Computed values

Si0.5Ge0.5(100)(2×1) at 1 ML H coverage (one H on each dimer atom), reaction PH3 → PH2* + H* (opening one of the surface's Si-Ge bonds), in-plane cell area 1.22 nm² / ωB97M-V//r²SCAN+rVV10 (remark: r2SCAN+rVV10 missed its lab check on barriers; one random arrangement of the alloy) / activation barrier (from the adsorbed state) 1.89 eV / transition-state energy (relative to the separated reactants) 1.58 eV
the gas-phase dissociative ionization e⁻ + TeH(SiMe3) → TeH⁺ + SiMe3 + 2 e⁻ / ωB97M-V//ωB97X-D3(BJ) (remark: not checked against measurements) / thermochemical threshold energy at 0 K 12.01 eV